## TiN(111), with a full layer of F in the places of the next N versus amorphous SiO2 with 4.1 OH per nm², initial uptake of tricarbonyl(trimethylenemethane)ruthenium with no inhibitor, precursor at 10 Pa
transition-state theory on r2SCAN+rVV10 (no better than guessing on published processes) results
remark: this method missed its lab check on sticking probabilities; first steps on ideal surfaces, not a film's selectivity; one patch of a glass that a learned potential made; the limits are for a further step that takes 1 s or no time; the reference surface relaxed to a lower form; the slab has a lower form; this approach missed its lab check on selectivity; uptake on F-covered TiN may be too high
lower limit of log10 of the uptake rate on F-covered TiN over that on SiO2 (250 °C): -10.8
lower limit of log10 of the uptake rate on F-covered TiN over that on SiO2 (350 °C): -8.6
upper limit of log10 of the uptake rate on F-covered TiN over that on SiO2 (250 °C): -9.3
upper limit of log10 of the uptake rate on F-covered TiN over that on SiO2 (350 °C): -5.3